Task: estimate the HSE result for a (001)-oriented K4InBr5 surface (space group I4/m) (film thickness 13.1 Å).
Answer: computed lowest direct bandgap 4.343 eV